DFT results

Crystal & Symmetry & Theory & CIELAB a* − b* \\
\hline
V6O13 & Fmmm & DFT-r2SCAN & 19.5 \\